Simulation summary

formula, system, theory, remark, result
hydroxylated alpha-phase Al2O3 (0001) with 15.3 × 10¹⁴ bridging OH groups per cm², "O atom (bonded to C and Zr; one of 4 alike) of intact adsorbed Zr(OMe)4, adsorbed at a surface density of 0.73 × 10¹⁴ per cm²", PBEsol ΔSCF on r2SCAN+rVV10 geometries, not checked against measurements, core-level O 1s binding-energy shift (relative to O bonded to C and Zr in gaseous Zr(OMe)4) -1.92 eV
a-HfO2 on a-InGaZnO4, O atom (bonded to 2 Hf at 1.98 Å with an angle of 169°; 1.0 Å from the defect's centre; 2.4 Å into the amorphous HfO2 from the interface) at an O vacancy (charge 0; 1.9 Å into the amorphous HfO2 from the interface) in a stack, HSE06 ΔSCF, atoms' shifts narrowly missed their lab check; one small model of the interface; includes a wider rearrangement of the stack; atoms move off their sites; the carrier is trapped on other atoms nearby, "O 1s BE shift (reference: mean peak position inside the amorphous HfO2, defect absent) -0.62 eV"